| crystal | symmetry | method | remark | alloy formation enthalpy from the P4/nmm parent compounds ZrS and ZrSe [meV/atom] |
|---|---|---|---|---|
| ordered ZrSe$_{0.25}$S$_{0.75}$ | I4mm | vdW-DF3-opt1 | doubtful | 16.96 |